First-principles data

interstitial H near the interface of SiO2 on GaN(1-100), 5.3 Å into the GaN from interface 1, bonded to 1 N at charge +1, bonded to 3 Ga at charge -1
functional: HSE06
remark: one site in one model; shallow levels aren't counted; its depth differs with its charge
stable charge with the Fermi level at the VBM of GaN: 1 e
stable charge with the Fermi level at the CBM of GaN: -1 e

N vacancy in the near-interface region of Si3N4 on polar-face GaN, 1.4 Å into amorphous Si3N4 from interface 2 (N face, (000-1), of GaN)
functional: HSE06
remark: one site in one model; shallow levels aren't counted
stable charge with the Fermi level at the VBM of GaN: 1 e
stable charge with the Fermi level at the CBM of GaN: -1 e

V_Ga close to the coherent Al0.25Ga0.75N/GaN(0001) heterointerface, Al0.25Ga0.75N strained to GaN, in GaN, 3.6 Å from interface 1 (GaN (0001), Ga face, against Al0.25Ga0.75N), 4 N neighbours
functional: TASK
remark: one site in one model; shallow levels aren't counted; the defect moves or rebonds away from this site
stable charge with the Fermi level at the VBM of GaN: 3 e
stable charge with the Fermi level at the CBM of GaN: -3 e

O interstitial near the Al2O3/GaN(0001) interface, 0.0 Å into the GaN from interface 2, the N face, (000-1), of GaN against Al2O3, bonded to 3 Ga at charge +2, bonded to 3 Al at charge -2
functional: r2SCAN
remark: one site in one model; shallow levels aren't counted; includes a wider rearrangement of the stack; the defect moves or rebonds away from this site; its depth differs with its charge
stable charge with the Fermi level at the VBM of GaN: 2 e
stable charge with the Fermi level at the CBM of GaN: -2 e

near-interface H interstitial at coherently strained Al0.5Ga0.5N on GaN(0001), 0.1 Å into the Al0.5Ga0.5N from interface 2, the N face, (000-1), of GaN against Al0.5Ga0.5N, bonded to 1 Ga + 1 N at charge +1, bonded to 2 Al + 1 Ga at charge -1
functional: HSE06
remark: one site in one model; shallow levels aren't counted
stable charge with the Fermi level at the VBM of GaN: 1 e
stable charge with the Fermi level at the CBM of GaN: -1 e

Se_N substitutional at a three-Ga-backed N dangling-bond site near the Al2SiO5/GaN(0001) interface, in the GaN, 1.2 Å away from interface 2 with Al2SiO5, nitrogen face (000-1)
functional: r2SCAN
remark: one site in one model; shallow levels aren't counted; includes a wider rearrangement of the stack; the carrier is trapped on other atoms nearby
stable charge with the Fermi level at the VBM of GaN: 1 e
stable charge with the Fermi level at the CBM of GaN: 0.00 e

N vacancy with added H near the HfO2/GaN(0001) interface, in the GaN, 1.5 Å away from interface 1 with HfO2, gallium face (0001)
functional: HSE06
remark: one site in one model; shallow levels aren't counted; the passivant doesn't stay bonded at the defect; includes a wider rearrangement of the stack; its depth differs with its charge
stable charge with the Fermi level at the VBM of GaN: 4 e
stable charge with the Fermi level at the CBM of GaN: 0.00 e